First-principles data

hexagonal calcium gallium iodide (Ca₂Ga₂I) in No. 194 by r2SCAN+rVV10 -> transport spin polarisation P_t (negative for minority spin) 0.0 %, r.m.s. velocity on the Fermi surface 4.44 10⁵ m/s, ω_p,min over all directions 0.63 eV, resistivity scaling figure of merit ρ_0 × λ 49.4 10⁻¹⁶ Ω m², resistivity × electron MFP, best axis 33.9 10⁻¹⁶ Ω m², highest ρλ among the transport axes 544.8 10⁻¹⁶ Ω m²
GaCrS2 in Cm by r2SCAN+rVV10 -> E_form -0.71 eV atom⁻¹
monoclinic calcium beryllium chloride (CaBe₂Cl₆) in No. 8 by r2SCAN+rVV10 -> magnetization M 0.00 μ_B/atom
rhombohedral Ge₂I₃Br in No. 166 by r2SCAN+rVV10 -> atomic volume 34.4 Å3/atom